DFT results

r²SCAN+rVV10 gives the reaction [C6H6N]* + Ru(EtCp)2 → EtCp* + [C6H6N]Ru(EtCp) (Ru(EtCp)2 = bis(ethylcyclopentadienyl)ruthenium) at a full inhibitor layer of aniline (bound by aniline → C6H6N* + ½ H2; 3.9 per nm²) on clean Cu(100) (1.01 nm² cell) (remark: not checked against measurements; a higher saddle may lie on the way; a surface atom is drawn up, over an unknown barrier; an inhibitor lifts off the surface, over an unknown barrier; crowded by its periodic images; from a constrained structure, not a true saddle; the true top may be higher) an activation barrier (from the adsorbed state) of 4.46 eV.
transition-state theory on optB88-vdW//r²SCAN+rVV10 gives the reaction C4H9S* → C4H9* + S* at a full inhibitor layer of butanethiol (bound by BuSH → C4H9S* + ½ H2; 5.0 per nm²) on (110) face of molybdenum with a half monolayer of atomic oxygen adsorbed in threefold hollow positions (2×1 periodicity) (1.82 nm² cell) (remark: r2SCAN+rVV10 missed its lab check on layers' densities and losses; the loss may only thin the layer; the product can fall back, so it assumes a further step that takes 1 s; the products may lie far above their lowest places; with estimated vibrations) a log10 of the net rate per site in s⁻¹, ignoring competing reactions (150 °C) of -5.1, a log10 of the net rate per site in s⁻¹, ignoring competing reactions (250 °C) of -4.2, a log10 of the net rate per site in s⁻¹, ignoring competing reactions (350 °C) of -3.6 and a log10 of the net rate per site in s⁻¹, ignoring competing reactions (450 °C) of -3.2.
r²SCAN+rVV10 gives the reaction MoO2Cl2 → MoO2Cl* + Cl* at a full inhibitor layer of benzaldehyde (bound by benzaldehyde → benzaldehyde*; 2.2 per nm²) on clean TiN(100) surface (1.78 nm² cell) (remark: not checked against measurements; its electronic state is in doubt; other bonds change too; the inhibitors move aside, over an unknown barrier) a reaction energy (from the separated reactants to the adsorbed products) of -3.68 eV.
ωB97M-V//r²SCAN+rVV10 gives bis(cyclopentadienyl)ruthenium adsorbed on hydroxylated SiO2(101) in the α-cristobalite phase with 4.9 single (Q³) silanol sites per nm² (1.63 nm² cell) (remark: not checked against measurements) a molecular adsorption energy (negative if bound) of -0.87 eV.
transition-state theory on r²SCAN+rVV10 gives the reaction Ru(dmbd)(CO)3 → Ru(dmbd)(CO)2* + CO (Ru(dmbd)(CO)3 = tricarbonyl(2,3-dimethylbutadiene)ruthenium) on H/Si0.5Ge0.5(100)-(2×1) (two H per dimer, one on each atom) (1.22 nm² cell, gas at 10 Pa) (remark: this method missed its lab check on sticking probabilities; one random arrangement of the alloy; with estimated vibrations) a Arrhenius activation energy of the reaction from the adsorbed state (250 °C) of 1.61 eV, a log10 of the prefactor of the reaction from the adsorbed state in s⁻¹ (250 °C) of 13.7, a log10 of the rate constant of the reaction from the adsorbed state in s⁻¹ (250 °C) of -1.8, a log10 of the reverse rate constant in s⁻¹ (250 °C) of 5.5 and a log10 of the reaction probability per collision (250 °C) of -15.1.
rev-vdW-DF2//r²SCAN+rVV10 gives the reaction MoCl5 → MoCl4* + Cl* at a full inhibitor layer of (dimethylamino)trimethylsilane (bound by SiMe3(NMe2) + H* → SiC3H9* + C2H7N; 2.8 per nm²) on hydroxylated (0001) surface of wurtzite ZnO with 5.6 bridging OH groups per nm² (1.44 nm² cell) (remark: not checked against measurements; the polar slab has an unscreened field; the top may be a constrained point on the way into the layer) a transition-state energy (relative to the separated reactants) of 0.53 eV and a shift of the transition-state energy by the inhibitor (inhibited less uninhibited surface, each at its best site) of 4.30 eV.
transition-state theory on rev-vdW-DF2//r²SCAN+rVV10 predicts that the reaction O-H* + ZnEt2 → O-ZnEt* + C2H6 (ZnEt2 = diethylzinc) at a full inhibitor layer of aniline (bound by aniline + OH* → C6H6N* + H2O; 4.5 per nm²), less one molecule per cell, on amorphous Al2O3 surface with an OH density of 7.2 nm⁻² (1.11 nm² cell, gas at 10 Pa) (remark: not checked against measurements; crowded by its periodic images; one patch of a glass that a learned potential made; the slab has a lower form; with estimated vibrations) has a Arrhenius activation energy of the reaction from the adsorbed state (250 °C) of 0.91 eV and a log10 of the rate constant of the reaction from the adsorbed state in s⁻¹ (250 °C) of 2.0.
transition-state theory on r²SCAN+rVV10 gives the reaction O-H* + Si2H6 → O-SiH3* + SiH4 on amorphous HfO2 surface with an OH density of 6.7 nm⁻² (1.19 nm² cell, gas at 10 Pa) (remark: this method missed its lab check on sticking probabilities; one patch of a glass that a learned potential made; with estimated vibrations) a log10 of the prefactor of the reaction from the adsorbed state in s⁻¹ (250 °C) of 10.6 and a log10 of the rate constant of the reaction from the adsorbed state in s⁻¹ (250 °C) of 2.1.
transition-state theory on r²SCAN+rVV10 predicts that MoCl5 adsorbed on a full inhibitor layer of (dimethylamino)trimethylsilane (bound by SiMe3(NMe2) → SiC5H14N* + H*; 2.7 per nm²), less one molecule per cell, on unpassivated (111)-oriented CoSi2 with a terminal Si-Co-Si trilayer (1.10 nm² cell, gas at 10 Pa) (remark: not checked against measurements; the adsorbed precursor is ionized, so this holds only at about one per cell; with estimated vibrations) has a log10 of the equilibrium fractional coverage by the intact molecule, ignoring reactions (400 °C) of -3.5.
transition-state theory on rev-vdW-DF2//r²SCAN+rVV10 predicts that H2 adsorbed on AlN(0001), with NH2 on three in four of the top Al atoms and NH3 on the rest, carrying the product of N-H* + Ru(dmpd)2 → N-Ru(dmpd)* + Hdmpd (1.00 nm² cell, gas at 10 Pa) (remark: not checked against measurements; the polar slab has an unscreened field; the precursor's own reaction is doubtful; the reference surface relaxed to a lower form) has a log10 of the equilibrium fractional coverage by the intact molecule, ignoring reactions (250 °C) of -6.7.
transition-state theory on ωB97M-V//r²SCAN+rVV10 predicts that the reaction O-H* + Si(nPr)(OMe)3 → O-Si(nPr)(OMe)2* + MeOH (Si(nPr)(OMe)3 = trimethoxy(propyl)silane) on amorphous WO3 slab with a surface OH density of 4.1 per nm², modeling the native oxide on tungsten (1.46 nm² cell, gas at 10 Pa) (remark: r2SCAN+rVV10 missed its lab check on sticking probabilities; a higher saddle may lie on the way; an approximate top, which may be no true saddle; one patch of a glass that a learned potential made; with estimated vibrations) has a log10 of the net rate per site in s⁻¹, ignoring competing reactions (150 °C) of 1.1, a log10 of the net rate per site in s⁻¹, ignoring competing reactions (250 °C) of 0.0, a log10 of the net rate per site in s⁻¹, ignoring competing reactions (350 °C) of -0.7 and a log10 of the net rate per site in s⁻¹, ignoring competing reactions (450 °C) of -1.2.
transition-state theory on r²SCAN+rVV10 predicts that the reaction O-H* + Ru(cymene)(chd) → O-Ru(cymene)(chd·H)* (Ru(cymene)(chd) = (1,3-cyclohexadiene)(p-cymene)ruthenium) on Mo native oxide, modeled as a-MoO3 with 4.1 OH/nm² (1.46 nm² cell, gas at 10 Pa) (remark: this method missed its lab check on sticking probabilities; a lower path may exist; an upper limit; from a constrained structure, not a true saddle; one patch of a glass that a learned potential made; the product can fall back, so it assumes a further step that takes 1 s; with estimated vibrations) has a log10 of the net rate per site in s⁻¹, ignoring competing reactions (150 °C) of -8.9, a log10 of the net rate per site in s⁻¹, ignoring competing reactions (250 °C) of -7.3, a log10 of the net rate per site in s⁻¹, ignoring competing reactions (350 °C) of -6.6 and a log10 of the net rate per site in s⁻¹, ignoring competing reactions (450 °C) of -7.6.
transition-state theory on rev-vdW-DF2//r²SCAN+rVV10 gives the reaction MoCl5 → MoCl4* + Cl* at a full inhibitor layer of butanethiol (bound by BuSH → C4H9S* + ½ H2; 6.5 per nm²) on clean NiAl(110) surface (0.92 nm² cell, gas at 10 Pa) (remark: not checked against measurements; a higher saddle may lie on the way; a surface atom is drawn up, over an unknown barrier; an unconfirmed saddle; the adsorbed precursor is ionized, so this holds only at about one per cell; the inhibitors move aside, over an unknown barrier; with estimated vibrations) a log10 of the rate constant of the reaction from the adsorbed state in s⁻¹ (400 °C) of -2.7.
transition-state theory on rev-vdW-DF2//r²SCAN+rVV10 gives the reaction Hf(NMe2)4 → Hf(NMe2)3* + NMe2* (Hf(NMe2)4 = tetrakis(dimethylamido)hafnium) at a full inhibitor layer of 1-octanethiol (bound by OctSH → C8H17S* + ½ H2; 5.7 per nm²) on clean Ru(0001) (1.57 nm² cell, gas at 10 Pa) (remark: not checked against measurements; from a constrained structure, not a true saddle; with estimated vibrations) a log10 of the rate constant of the reaction from the adsorbed state in s⁻¹ (250 °C) of -91.4.
transition-state theory on ωB97M-V//r²SCAN+rVV10 gives the reaction Zr(NMe2)4 → Zr(NMe2)4* (between the inhibitors; Zr(NMe2)4 = tetrakis(dimethylamido)zirconium) at a full inhibitor layer of butanethiol (bound by BuSH + OH* → C4H9S* + H2O; 3.0 per nm²), less one molecule per cell, on hydroxylated m-ZrO2(-111) slab carrying 4.5 bridging OH per nm² (1.33 nm² cell, gas at 10 Pa) (remark: not checked against measurements; a lower path may exist; from a constrained structure, not a true saddle; the top may be a constrained point on the way into the layer; with estimated vibrations) a log10 of the rate constant of the reaction from the adsorbed state in s⁻¹ (250 °C) of 5.4.
r²SCAN+rVV10 predicts that the reaction Ru(EtCp)2 → C14H17Ru* + H* (by C-H scission; Ru(EtCp)2 = bis(ethylcyclopentadienyl)ruthenium) on clean NiSi(010) (Pnma setting, b the shortest axis) (1.13 nm² cell) (remark: crowded by its periodic images; the slab has a lower form) has a Bader charge of the reacting Ni atom at the transition state of -0.13 e, a Bader charge of the reacting C atom at the transition state of -0.20 e and a Bader charge of the reacting H atom at the transition state of -0.03 e.
transition-state theory on rev-vdW-DF2//r²SCAN+rVV10 predicts that the reaction Mo(MeCp)(CO)2(NO) → O* + C8H7MoNO2* (Mo(MeCp)(CO)2(NO) = dicarbonyl(methylcyclopentadienyl)(nitrosyl)molybdenum) at a full inhibitor layer of butanethiol (bound by BuSH → C4H9S* + ½ H2; 6.1 per nm²), less one molecule per cell, on clean W(110) (1.48 nm² cell, gas at 10 Pa) (remark: not checked against measurements; from a constrained structure, not a true saddle; the inhibitors move aside, over an unknown barrier; the reference layer relaxed to a lower form; the top may be a constrained point on the way into the layer; with estimated vibrations) has a log10 of the rate constant of the reaction from the adsorbed state in s⁻¹ (250 °C) of -8.1.
transition-state theory on rev-vdW-DF2//r²SCAN+rVV10 gives the reaction AlMe3 → AlMe2* + Me* (AlMe3 = trimethylaluminium) on disordered RuO2 layer on Ru(0001), with 3.8 OH per nm² (a model of ruthenium's native oxide) (1.57 nm² cell, gas at 10 Pa) (remark: this method missed its lab check on sticking probabilities; a lower, reacted state exists; includes a change of the surface's moments; includes a rearrangement of the surface; its electronic state is in doubt; no saddle was found; one patch of a glass that a learned potential made; the product can fall back, so it assumes a further step that takes 1 s) a log10 of the net rate per site in s⁻¹, ignoring competing reactions (150 °C) of 4.5, a log10 of the net rate per site in s⁻¹, ignoring competing reactions (250 °C) of 3.7, a log10 of the net rate per site in s⁻¹, ignoring competing reactions (350 °C) of 0.7 and a log10 of the net rate per site in s⁻¹, ignoring competing reactions (450 °C) of -1.5.
transition-state theory on rev-vdW-DF2//r²SCAN+rVV10 gives H2O adsorbed on a full inhibitor layer of butyltrihydroxysilane (bound by Si(nBu)(OH)3 + NH2* → SiC4H11O3* + NH3; 3.4 per nm²) on a-Si3N4 surface bearing 4.3 NH2 groups and 4.3 NH groups per nm² (1.16 nm² cell) (remark: r2SCAN+rVV10 missed its lab check on layers' densities and losses; one patch of a glass that a learned potential made; the slab has a lower form) a Arrhenius activation energy of molecular desorption (250 °C) of 0.40 eV, a log10 of the rate constant of molecular desorption in s⁻¹ (150 °C) of 11.7 and a log10 of the rate constant of molecular desorption in s⁻¹ (250 °C) of 12.7.
rev-vdW-DF2//r²SCAN+rVV10 predicts that the reaction O-H* + HfCp(NMe2)3 → O-Hf(NMe2)3* + CpH (HfCp(NMe2)3 = (cyclopentadienyl)tris(dimethylamido)hafnium) on 4H-SiC(0001), with one OH on each top Si atom (0.98 nm² cell) (remark: not checked against measurements; on the hexagonally stacked one of this polytype's two terraces; other bonds change too; the gaseous product is hardly bound there) has a reaction energy (from the separated reactants to the adsorbed products) of -0.37 eV.
transition-state theory on r²SCAN+rVV10 gives the reaction MoO2Cl2 → MoOCl2* + O* on H-covered Co(0001) (1 ML, fcc sites) (0.84 nm² cell, gas at 10 Pa) (remark: this method missed its lab check on sticking probabilities; another reaction may be faster; from a constrained structure, not a true saddle; with estimated vibrations) a log10 of the prefactor of the reaction from the adsorbed state in s⁻¹ (250 °C) of 13.0 and a log10 of the rate constant of the reaction from the adsorbed state in s⁻¹ (250 °C) of -8.3.
r²SCAN+rVV10 gives the reaction Ru(dmbd)(CO)3 → RuC9H10O3* (in which its C bonds to the surface's O; Ru(dmbd)(CO)3 = tricarbonyl(2,3-dimethylbutadiene)ruthenium) on amorphous InGaZnO4 surface with an OH density of 6.9 nm⁻² (1.16 nm² cell) (remark: not checked against measurements; one patch of a glass that a learned potential made; the slab has a lower form) a reaction energy (from the separated reactants to the adsorbed products) of -0.63 eV.
HSE06-D3(BJ)//r²SCAN+rVV10 gives the reaction [C4H9O3P]H* + HfCl4 → [C4H9O3P]HfCl3* + HCl at a full inhibitor layer of butylphosphonic acid (bound by BuPO3H2 → PC4H10O3* + H*; 2.8 per nm²) on wz-CoO(0001) with 5.7 bridging OH nm⁻², as a model of the native oxide on cobalt (1.40 nm² cell) (remark: not checked against measurements; a chelated product may be lower) a reaction energy (from the separated reactants to the adsorbed products) of -1.75 eV and a reaction energy (from the separated reactants to the separated products) of -1.26 eV.